DFT results

GeSnO4 [P2_1/m]; GGA-PBEsol; average distance from Sn to its 4 nearest neighbors: 2.014 Å